Simulation summary

## monoclinic Pb2CoWO6 (C2/m)
CHGNet 0.3.0 (machine-learned potential) results
mean atomic volume: 13.3 Å³/atom